When HfFeSi3 (Immm, no. 71) is calculated with r2SCAN, the V/N is 14.2 Å³/atom. When CdAlSbSe (R3m) is calculated with a photovoltaic cell's simulation (drift-diffusion, with HSE06's gap and AMSET on r2SCAN's bands), the solar-to-electric conversion efficiency is 11.6 %, the FF under sunlight is 68 %, the short-circuit current per unit incident power under solar illumination is 397 mA/W and the open-circuit voltage (V_OC) in sunlight is 0.43 V. When MoB2O6 (100) (Pmn21, no. 31) is calculated with r2SCAN, the VBM depth below vacuum is 8.80 eV. We ran r2SCAN+rVV10 on FeTa2Te6 (C2/m, no. 12) (remark: the magnetic order is undecided) and found that its site magnetic moment (max.) is 2.64 μ_B, its saturation magnetic polarisation J_s is 0.00 T, its absolute DOS spin polarization at E_F is 0.00 % and its E(lowest non-FM order) − E(FM) is -2 meV per magnetic atom. We ran r2SCAN on Bi2Ge2O7 (Ima2, no. 46) (without spin polarization) and found that its formation energy is -1.56 eV/atom. We ran r2SCAN+rVV10 on the (101) surface of RbCdInBi2 (P2/m) and found that its surface energy per unit area is 0.36 J m⁻². We ran r2SCAN on TiTaMn2 (Fm-3m, no. 225) and found that its net magnetic moment μ is 0.15 Bohr magnetons per atom. When monoclinic Nb6C5 (C2/m, no. 12) (without spin polarization) is calculated with r2SCAN, the B_0 is 248 GPa. We ran r2SCAN on CuGa2Si2 (P2/c, no. 13) and found that its crystal density is 4.89 g/cm3, its ΔE vs. competing phases is 46 meV/atom, its cohesive energy is 3.80 eV/atom and its N(E_F) is 0.20 per eV per atom. We ran r2SCAN+U on Fe2W2O9 (R-3c, no. 167) and found that its modulus of rigidity is 108 GPa and its E-modulus is 272 GPa. When Ca2PtHgAs2 (Pmmn, no. 59) is calculated with r2SCAN+rVV10, the net magnetic moment μ is 0.00 Bohr magnetons per atom. When Ir2WO6 (Pbcn) is calculated with B3LYP, the formation energy is -1.40 eV/atom.